Computed values

| compound | system | method | remark | r(N–H) for the bond formed, product structure [Å] |
|---|---|---|---|---|
| amorphous Ta2O5 with 4.7 OH per nm² | reaction Ru(EtCp)(NC4H4) → RuC11H13N(H)* (in which the surface's O-H bond parts, with what it took from the surface in brackets; Ru(EtCp)(NC4H4) = (ethylcyclopentadienyl)(pyrrolyl)ruthenium), 1.27 nm² cell | r2SCAN+rVV10 | one patch of a glass that a learned potential made; the path is probably at a poor site; the slab has a lower form | 1.10 |